First-principles data

compound & case & theory & remark & result \\
\hline
bare Pt(111) & reaction Ru(acac)3 → C15H20O6Ru* + H* (by C-H scission; Ru(acac)3 = tris(acetylacetonato)ruthenium), 1.67 nm² cell & rev-vdW-DF2//r²SCAN+rVV10 & r2SCAN+rVV10 missed its lab check on barriers; its electronic state is in doubt & transition-state energy (relative to the separated reactants) -1.00 eV \\
bare Cu(111) surface & reaction AlEt3 → C6H14Al* + H* (by C-H scission; AlEt3 = triethylaluminium) at a full inhibitor layer of aniline (bound by aniline → C6H6N* + ½ H2; 5.4 per nm²), less one molecule per cell,, 1.48 nm² surface unit cell & rev-vdW-DF2//r²SCAN+rVV10 & not checked against measurements & transition-state energy (relative to the separated reactants) 0.68 eV; activation barrier (from the adsorbed state) 1.31 eV; shift of the transition-state energy by the inhibitor (inhibited less uninhibited surface, each at its best site) 0.76 eV; reaction energy (from the separated reactants to the adsorbed products) 0.48 eV \\
clean TiN(100) surface & reaction MoO2Cl2 → MoO2Cl* + Cl* at a full inhibitor layer of 1,3-diisopropylimidazol-2-ylidene (bound by IiPr → C9H15N2* + ½ H2; 1.7 per nm²), less one molecule per cell,, 1.78 nm² surface unit cell & optB88-vdW//r²SCAN+rVV10 & not checked against measurements; its electronic state is in doubt & transition-state energy (relative to the separated reactants) -3.82 eV; activation barrier (from the adsorbed state) 0.83 eV; shift of the transition-state energy by the inhibitor (inhibited less uninhibited surface, each at its best site) -0.34 eV; reaction energy (from the separated reactants to the adsorbed products) -4.10 eV \\
O-MoO₂Br*-bearing amorphous Ta₂O₅ surface with 4.7 OH per nm², made by O-H* + MoO₂Br₂ → O-MoO₂Br* + HBr & reaction MoO2Br* + H2 → MoHO2* + HBr, 1.27 nm² surface unit cell & optB88-vdW//r²SCAN+rVV10 & not checked against measurements; one patch of a glass that a learned potential made; the precursor's own reaction is doubtful; the slab has a lower form & transition-state energy (relative to the separated reactants) 1.46 eV; reaction energy (from the separated reactants to the adsorbed products) 1.17 eV; reaction energy (from the separated reactants to the separated products) 1.55 eV; desorption energy of the gaseous product 0.38 eV \\
Si0.5Ge0.5(100)-(2×1), with one H on each dimer atom & reaction Si-H* + MoF6 → Si-MoF5* + HF, 1.22 nm² cell & r²SCAN+rVV10 & this method missed its lab check on barriers; a higher saddle may lie on the way; a structure isn't fully relaxed; one random arrangement of the alloy & transition-state energy (relative to the separated reactants) 0.50 eV \\
Ge(100)-(2×1):H with one H per dimer atom & reaction MoCl5 → MoCl4* + Cl*, 1.28 nm² surface unit cell & rev-vdW-DF2//r²SCAN+rVV10 & r2SCAN+rVV10 missed its lab check on barriers; a lower path may exist & transition-state energy (relative to the separated reactants) 0.19 eV \\
a-HfO₂ slab with 6.7 surface OH per nm² & reaction O-H* + HfCp(NMe2)3 → O-Hf(C5H5)(NMe2)2* + HNMe2 (HfCp(NMe2)3 = (cyclopentadienyl)tris(dimethylamido)hafnium) at a full inhibitor layer of benzotriazole (bound by benzotriazole + OH* → C6H4N3* + H2O; 4.2 per nm²), 1.19 nm² surface unit cell & rev-vdW-DF2//r²SCAN+rVV10 & not checked against measurements; a surface atom is drawn up, over an unknown barrier; from a constrained structure, not a true saddle; one patch of a glass that a learned potential made & transition-state energy (relative to the separated reactants) 3.63 eV; activation barrier (from the adsorbed state) 4.46 eV; shift of the transition-state energy by the inhibitor (inhibited less uninhibited surface, each at its best site) 5.03 eV \\
bare Ru(0001) surface & reaction [C12H28NSi]* + Ru(EtCp)2 → EtCp* + [C12H28NSi]Ru(EtCp)* (Ru(EtCp)2 = bis(ethylcyclopentadienyl)ruthenium) at a full inhibitor layer of (dimethylamino)dimethyl(octyl)silane (bound by SiMe2(nOct)(NMe2) → SiC12H28N* + ½ H2; 1.9 per nm²), less one molecule per cell,, 1.57 nm² surface unit cell & optB88-vdW//r²SCAN+rVV10 & not checked against measurements; a structure isn't fully relaxed; from a constrained structure, not a true saddle; the reference layer relaxed to a lower form & transition-state energy (relative to the separated reactants) 3.15 eV; activation barrier (from the adsorbed state) 4.43 eV \\
pristine cubic TaN(100), distorted & reaction HfCl4 → HfCl3* + Cl* at a full inhibitor layer of 3-hexyne (bound by hexyne → C6H9* + ½ H2; 3.2 per nm²), 1.54 nm² surface unit cell & r²SCAN+rVV10 & not checked against measurements; from a constrained structure, not a true saddle; the ideal slab's distortion is peculiar to this cell; the inhibitors move aside, over an unknown barrier & transition-state energy (relative to the separated reactants) 0.84 eV; activation barrier (from the adsorbed state) 1.34 eV \\
methylated a-SiO₂ (SiOCH model) with 2.8 Si-CH₃ and 1.4 OH per nm² & reaction O-H* + AlHMe2 → O-AlMe2* + H2 (AlHMe2 = hydridodimethylaluminium) at a full inhibitor layer of (dimethylamino)trimethylsilane (bound by SiMe3(NMe2) + H* → SiC3H9* + C2H7N; 0.7 per nm²), 1.45 nm² surface unit cell & ωB97M-V//r²SCAN+rVV10 & not checked against measurements; one patch of a glass that a learned potential made; the slab may have a lower form & transition-state energy (relative to the separated reactants) 0.45 eV; activation barrier (from the adsorbed state) 1.36 eV; shift of the transition-state energy by the inhibitor (inhibited less uninhibited surface, each at its best site) 1.04 eV; reaction energy (from the separated reactants to the adsorbed products) -1.19 eV; reaction energy (from the separated reactants to the separated products) -1.08 eV \\
clean CoSi₂(111) terminated by a Si-Co-Si trilayer & reaction MoO2Cl2 → MoO2Cl* + Cl* at a full inhibitor layer of aniline (bound by aniline → C6H6N* + H*; 3.6 per nm²), 1.10 nm² surface unit cell & rev-vdW-DF2//r²SCAN+rVV10 & not checked against measurements; from a constrained structure, not a true saddle; the inhibitors move aside, over an unknown barrier; the top may be a constrained point on the way into the layer & transition-state energy (relative to the separated reactants) 0.34 eV; shift of the transition-state energy by the inhibitor (inhibited less uninhibited surface, each at its best site) 2.89 eV \\
NH₂/H-terminated Si(100)-(2×1) (one of each per dimer, all NH₂ on the same side of the dimer row) & reaction N-H* + Hf(MeCp)2Me(OMe) → N-Hf(MeCp)2Me* + MeOH (Hf(MeCp)2Me(OMe) = methoxo(methyl)bis(methylcyclopentadienyl)hafnium), 1.18 nm² surface unit cell & HSE06-D3(BJ)//r²SCAN+rVV10 & r2SCAN+rVV10 missed its lab check on barriers; a lower path may exist & transition-state energy (relative to the separated reactants) 0.20 eV \\
bare W(110) & reaction [C4H9S]* + Mo(NMe2)4 → NMe2* + [C4H9S]Mo(NMe2)3 (Mo(NMe2)4 = tetrakis(dimethylamido)molybdenum) at a full inhibitor layer of butanethiol (bound by BuSH → C4H9S* + ½ H2; 6.1 per nm²), less one molecule per cell,, 1.48 nm² cell & r²SCAN+rVV10 & not checked against measurements; from a constrained structure, not a true saddle; the reference layer relaxed to a lower form & transition-state energy (relative to the separated reactants) 4.79 eV; activation barrier (from the adsorbed state) 5.37 eV \\
amorphous MoO₃ slab with a surface OH density of 4.1 per nm², modeling the native oxide on molybdenum & reaction O-[C3H9Si]* + MoCl5 → O-MoCl4* + [C3H9Si]Cl at a full inhibitor layer of (dimethylamino)trimethylsilane (bound by SiMe3(NMe2) + H* → SiC3H9* + C2H7N; 2.7 per nm²), 1.46 nm² surface unit cell & r²SCAN+rVV10 & not checked against measurements; an unconfirmed saddle; one patch of a glass that a learned potential made & transition-state energy (relative to the separated reactants) 2.12 eV; activation barrier (from the adsorbed state) 2.83 eV \\
bare Mo(110) surface & reaction [C4H9S]* + InCp → C5H5* + [C4H9S]In (InCp = (cyclopentadienyl)indium) at a full inhibitor layer of butanethiol (bound by BuSH → C4H9S* + ½ H2; 5.9 per nm²), 1.54 nm² surface unit cell & optB88-vdW//r²SCAN+rVV10 & not checked against measurements; a higher saddle may lie on the way; an unconfirmed saddle & transition-state energy (relative to the separated reactants) 2.17 eV; activation barrier (from the adsorbed state) 2.54 eV \\
amorphous Si₃N₄ surface with 4.3 F atoms and 4.3 NH groups per nm² & reaction N-H* + Ru(PhEt)(Et-chd) → N-Ru(Et-chd)(PhEt·H)* (Ru(PhEt)(Et-chd) = (1-ethyl-1,4-cyclohexadiene)(ethylbenzene)ruthenium), 1.16 nm² surface unit cell & r²SCAN+rVV10 & this method missed its lab check on barriers; a higher saddle may lie on the way; a lower path may exist; its edge-sharing tetrahedra may be unusually reactive; one patch of a glass that a learned potential made; the slab has a lower form & transition-state energy (relative to the separated reactants) 1.42 eV \\
bare Ir(111) surface & reaction MoO2Cl2 → MoO2Cl* + Cl* at a full inhibitor layer of (dimethylamino)trimethylsilane (bound by SiMe3(NMe2) → SiC5H14N* + ½ H2; 1.9 per nm²), 1.59 nm² surface unit cell & optB88-vdW//r²SCAN+rVV10 & not checked against measurements; from a constrained structure, not a true saddle; the inhibitors move aside, over an unknown barrier; the top may be a constrained point on the way into the layer & transition-state energy (relative to the separated reactants) -0.28 eV; shift of the transition-state energy by the inhibitor (inhibited less uninhibited surface, each at its best site) 1.52 eV \\
a-Al₂O₃ slab with 7.2 surface OH per nm² & reaction O-H* + WOCl4 → O-WOCl3* + HCl at a full inhibitor layer of (dimethylamino)trimethylsilane (bound by SiMe3(NMe2) + H* → SiC3H9* + C2H7N; 2.7 per nm²), 1.11 nm² surface unit cell & rev-vdW-DF2//r²SCAN+rVV10 & not checked against measurements; one patch of a glass that a learned potential made; the slab has a lower form & transition-state energy (relative to the separated reactants) 0.75 eV; activation barrier (from the adsorbed state) 1.32 eV; shift of the transition-state energy by the inhibitor (inhibited less uninhibited surface, each at its best site) 1.84 eV; reaction energy (from the separated reactants to the adsorbed products) 0.51 eV; reaction energy (from the separated reactants to the separated products) 0.48 eV \\
bare Co(0001) surface & reaction Ru(PhEt)(Et-chd) → Ru(Et-chd)* + PhEt* (Ru(PhEt)(Et-chd) = (1-ethyl-1,4-cyclohexadiene)(ethylbenzene)ruthenium), 1.47 nm² surface unit cell & r²SCAN+rVV10 & this method missed its lab check on barriers; from a constrained structure, not a true saddle & transition-state energy (relative to the separated reactants) -2.11 eV \\
rutile SnO₂(110) with 4.7 nm⁻² terminal OH and 4.7 nm⁻² bridging OH & reaction O-H* + HfCp(NMe2)3 → O-Hf(NMe2)3* + CpH (with further changes of bonds; HfCp(NMe2)3 = (cyclopentadienyl)tris(dimethylamido)hafnium), 1.29 nm² surface unit cell & r²SCAN+rVV10 & this method missed its lab check on barriers; a higher saddle may lie on the way; a lower path may exist; sensitive to the slab's thickness & transition-state energy (relative to the separated reactants) 0.07 eV \\